Calculated properties

Crystal & Symmetry & Case & Theory & Remark & Result \\
\hline
La3AuN3 & P4/mmm & +2.25% uniaxial strain along [100] & DFT-PBEsol & - & mean density of states in a window of roughly ±0.2 eV centred on E$_F$ 0.266 states/eV per atom; strain energy per atom 4.300 meV/atom; uniaxial stress (tension positive) 3.436 GPa \\
NbCu$_7$ & #225 & - & DFT-PBEsol & doubtful & mean density of states in a window of roughly ±0.2 eV centred on E$_F$ 0.680 states/eV per atom; highest spin magnetic moment among all atomic sites 0.715 μB \\